Pd(111)/W-terminated tungsten carbide-type WC(0001) interface by r²SCAN+rVV10 → work of separation (WoS) 5.12 J/m², min(W$_{sep}$, 2γ_metal) 3.78 J/m², equilibrium wetting angle θ$_{eq}$ 0 degrees, equilibrium interfacial distance d$_{0}$ 2.22 Å
LaRu$_{2}$(100) [Fd$\bar{3}$m] with a ScS(100) [Fm$\bar{3}$m] overlayer by r²SCAN+rVV10 → work of interfacial separation 2.13 J/m², shortest interatomic distance across the interface 2.45 Å, work function difference (ScS minus LaRu$_{2}$) -1.01 eV
Al$_{3}$Sc(111)/SiC(110) (zinc blende type) interface by r²SCAN+rVV10 (remark: this method failed its lab check) → work of separation (WoS) 2.63 J/m², min(W$_{sep}$, 2γ_metal) 2.63 J/m², equilibrium wetting angle θ$_{eq}$ 41 degrees
MnPt(110) [P4/mmm] with a TaSb$_{2}$(001) [C2/m] overlayer by r²SCAN+rVV10 → work of interfacial separation 3.28 J/m², shortest interatomic distance across the interface 2.45 Å, work function difference (TaSb$_{2}$ minus MnPt) -0.83 eV
Au(111) on PtSi(111) (MnP structure) by r²SCAN+rVV10 → work of separation (WoS) 2.44 J/m², min(W$_{sep}$, 2γ_metal) 2.44 J/m², equilibrium interfacial distance d$_{0}$ 1.73 Å
V(110) on TiO2-ended SrTiO3(001) (cubic perovskite structure) by r²SCAN+rVV10 (remark: this method failed a lab check: a work of adhesion's change between two substrates) → work of separation (WoS) 3.05 J/m², min(W$_{sep}$, 2γ_metal) 3.05 J/m², equilibrium wetting angle θ$_{eq}$ 88 degrees
TiAl(101)/rhombohedral perovskite-type LaAlO$_{3}$(10$\bar{1}$0) interface by r²SCAN+rVV10 (remark: this method failed a lab check: a work of adhesion's change between two substrates) → work of separation (WoS) 1.54 J/m², min(W$_{sep}$, 2γ_metal) 1.54 J/m², equilibrium wetting angle θ$_{eq}$ 104 degrees
BaAgSb(10$\bar{1}$0) [P6$_{3}$/mmc] with a ZrSiO$_{4}$(110) [I4$_{1}$/amd] overlayer by r²SCAN+rVV10 → work of interfacial separation 0.35 J/m², shortest interatomic distance across the interface 2.31 Å, interface dipole 0.24 eV